Computed values

crystal	case	theory	nearest surface Ir distance from adsorbate O [Å]	length of the longest O-C bond within the adsorbed species [Å]	C–H bond length in the adsorbate [Å]
HCOO(ads) on CH2CHCH2-precovered Ir(111) with a CH2CHCH2 areal density of 2.9 × 10^14 cm⁻²	1.03 nm² cell	rev-vdW-DF2	2.13	1.27	1.11